First-principles data

DFT (r2SCAN) run on IrNbTa₂ [No. 225], (331) surface plane finished: surface energy = 2.95 J/m^2
DFT (r2SCAN) run on C15 ScAl2 [Fd-3m], (110) surface finished: surface energy = 1.51 J/m^2
DFT (r2SCAN) run on Han purple (BaCuSi₂O₆) [No. 139] finished: shear modulus μ = 32 GPa, E-modulus = 84 GPa
a fit to the RPA's screening (on r2SCAN's bands) run on SrHfB₂O₆ [No. 148] finished: range-separation parameter = 1.43 Å⁻¹